Calculated properties

bare AlN (101̄0) substrate, surface Al atom (bonded to 3 N, and to O of the adsorbate; 0.1 Å above the adsorbate-free surface's top heavy atom) beside intact adsorbed hexafluoroacetylacetone (enol), coverage 1.08 per nm²; r2SCAN ΔSCF on r2SCAN+rVV10 geometries (remark: its lab check passed, but had no case like this; its calibration, in a metal, may not carry over; at best metastable, as a reacted form is lower); binding energy Eb of the aluminum 2p3/2 level with respect to the vacuum level of the surface without adsorbates (calibrated to one measured line) 78.61 eV
bare α-Al2O3(0001), surface Al atom (bonded to 3 O, and to I of the adsorbate; 0.2 Å above the adsorbate-free surface's top heavy atom) beside intact adsorbed HI, coverage 0.73 per nm²; HSE06 ΔSCF on r2SCAN+rVV10 geometries (remark: its lab check passed, but had no case like this; its calibration, in a metal, may not carry over; at best metastable, as a reacted form is lower); binding energy Eb of the aluminum 2p3/2 level with respect to the vacuum level of the surface without adsorbates (calibrated to one measured line) 78.64 eV
hydroxylated m-HfO₂(1̄11) with terminal and bridging OH coverages of 2.3 and 2.3 nm⁻², Al atom (in AlClHO; bonded to O and Cl, and to 2 O of the surface) of the adsorbed product of the step O-AlMeCl* + H2O → O-AlCl(OH)* + CH4 (earlier: AlMe2Cl monomer binds at O-H and loses Me as CH4), coverage 0.76 per nm²; HSE06 ΔSCF on r2SCAN+rVV10 geometries (remark: its lab check passed, but had no case like this; its calibration, in a metal, may not carry over; the product may have lower forms); binding energy Eb of the aluminum 2p3/2 level with respect to the vacuum level of the surface without adsorbates (calibrated to one measured line) 79.57 eV